ωB97M-V//r2SCAN+rVV10 with a CCSD(T) cluster correction run on mono-H-terminated Si(100)-(2×1) (one H bonded to each dimer atom), etch step (*Ge)2(*SiH)SiF + HF(g) → (*Ge)2SiF2 + *SiH2 (HF breaking the Si-Si dimer bond; Ge in place of two of the site's Si neighbours), periodic surface cell, 1.18 nm² in area (remark: r2SCAN+rVV10 missed its lab check on barriers) finished: activation barrier (from the adsorbed state) = 1.76 eV, transition-state energy (relative to the separated reactants) = 1.42 eV, reverse barrier = 2.99 eV
HSE06+rVV10 on r2SCAN+rVV10 geometries run on Ta single atom on pristine 1H-phase MoTe2 monolayer, free-standing, adatom at its adsorption site, supercell with 63 sheet atoms finished: highest filled level relative to the vacuum (on the atom's side) = -4.49 eV, lowest empty level relative to the vacuum (on the atom's side) = -3.65 eV